Simulation summary

At the HSE06 level, MgBe2H6 (space group P-31m) shows a calculated least direct gap of 4.42 eV, a density of 1.32 g/cm³ and an energy above competing phases of 76 meV/atom.

Experiment gives K0.5Bi0.5TiO3 (alloy, P4mm) an optical gap of 3.01 eV (ceramic, direct, UV-visible). According to HSE06, KBiTi2O6 (space group P4mm) has a calculated least direct gap of 4.10 eV.

At the HSE06 level, NaSbTeO6 (space group P321) shows a calculated least direct gap of 3.37 eV.

At the r²SCAN+U level, delafossite LaCuO2 shows a calculated least direct gap of 3.33 eV.

According to HSE06, Cs2AgNbTe4 (space group P-1) has a calculated least direct gap of 1.64 eV and a calculated band gap with spin-orbit coupling of 1.56 eV.

At the HSE06 level, Rb4Pt3S5 (space group R3c) shows a calculated least direct gap of 2.72 eV.

According to HSE06, Lu2SiPO6N (space group Cm) has a calculated least direct gap of 5.84 eV, a calculated band gap with spin-orbit coupling of 5.60 eV, a density of 6.40 g/cm³ and an energy above competing phases of 48 meV/atom.

At the HSE06 level, Ti2GeO6 (space group Pnnm) shows a calculated least direct gap of 3.27 eV and a calculated band gap with spin-orbit coupling of 3.27 eV.